Computed values

CHCCC_ads on molybdenum (321) was studied in r2SCAN+rVV10//rev-vdW-DF2 (remark: the same calculation in rev-vdW-DF2 missed its lab check), where its formation energy with CH$_4$(g) and H$_2$(g) as reference states equals 4.04 eV.
F interstitial in amorphous InGaZnO$_4$ (cooling rate 270 K/ps) (site of a threefold-coordinated fluoride anion at charge -1, F bound to Zn at 2.02 and 2.16 Å and In at 2.22 Å, E$_F$ at the bottom of the conduction band, ½F$_2$ reference) was studied in DD-PBE0 (remark: a learned potential made the glass; not checked against measurements; one site in one model), where its formation energy in charge state -1 equals -3.51 eV.
Within optB88-vdW//rev-vdW-DF2, (CH3)3CN adsorbed on Si-terminated tetragonal MoSi2(112) precovered with 16.9 Si per nm² (1.24 nm² cell) (remark: the same calculation in rev-vdW-DF2 missed its lab check on clean surfaces; the surface itself rearranges; the layer rearranges into a lower form than its reference) is found to have an energy of formation from CH$_4$(g), NH$_3$(g) and H$_2$(g) of 1.22 eV and a change in adsorbate binding energy from the clean surface (positive = weakened, negative = strengthened) of -0.37 eV.
interstitial H near the Si(001)/Si$_2$N$_2$O interface (4.3 Å into the amorphous Si2N2O from interface 2, bonded to 1 N at charge +1, bonded to 2 Si at charge -1, Fermi level at the VBM of Si, against H2 molecules) was studied in HSE (remark: one site in one model; not checked against measurements), where its defect formation energy in charge state +1 equals -0.30 eV.